Simulation summary

Formula	Symmetry	Functional	Remark	E_mix (ref. MnCo3Se4 and MnZn3Se4, both P-43m) [meV atom⁻¹]	Polycrystalline Poisson's ratio ν (Hill average)	Polycrystalline longitudinal elastic wave velocity vl [km s⁻¹]	Shear sound speed (polycrystalline) [km s⁻¹]	ΘD (elastic) [K]
MnZnCo2Se4	P-42m	DFT-PBEsol	doubtful	55.19	0.295	3.449	1.860	228.9